Calculations on Va_Zr migration in ZrN (Fm-3m, no. 225) (self-diffusion) with RPBE on r2SCAN geometries (remark: not checked against measurements; activation energies built on it missed their lab check) yield an Em (3D) of 4.17 eV.
Calculations on the Ru(CH2C(CH)CH2) adspecies on (0001)-oriented Ru with r2SCAN+rVV10//rev-vdW-DF2 (remark: the same calculation in rev-vdW-DF2 missed its lab check) yield a formation energy, ΔE_form, using solid Ru, CH4 gas and H2 gas as references of 4.25 eV.